Computed values

IrCuAl6 (P-6m2), at 10 GPa by GGA-PBE -> change in volume -7.123 %
CaZn2Sb2 (P-3m1), at 6 GPa by GGA-PBE -> change in volume -10.27 %
Pb2HfTiO6 (P4/mmm), at 6 GPa by r²SCAN -> change in volume -3.025 %
Zn3InAlO6 (R3m), at 9 GPa by GGA-PBEsol -> change in volume -5.559 %
MoSi7C8 (R3m), at 6 GPa by GGA-PBE -> change in volume -2.643 %
Lu2Bi2AsCl (P3m1), at 2 GPa by r2SCAN+D3(BJ) -> change in volume -5.046 %
CoAg3Cu2 (P4mm), at 3 GPa by GGA-PBE -> change in volume -2.451 %
ScCuCr2S4 (P4/mmm), at 2.5 GPa by r²SCAN -> change in volume -3.159 %
RuMo2Si6 (P-3m1), at 1.5 GPa by r²SCAN -> change in volume -0.850 %
Mn2Sb2O5 (P-3m1), at 1.5 GPa by rev-vdW-DF2 -> change in volume -2.234 %
HfCo5NiGe6 (Cmm2), at 15 GPa by r²SCAN (remark: doubtful: the cells may be in different spin or electronic states, so their differences needn't come from the stated change) -> change in volume -7.645 %
ordered PbS0.8Se0.2 (I4/mmm), at 4.5 GPa by DFT-LDA -> change in volume -6.176 %